Computed values

Task: estimate the PBE result for Be4SiN4 in #51.
Answer: density 2.97 g/cc and cohesive energy Ec 5.59 eV atom⁻¹

Q: What does r2SCAN give for DyHO in #62?
A: The density is 7.98 g/cc and the energy relative to competing phases is -29 meV/atom.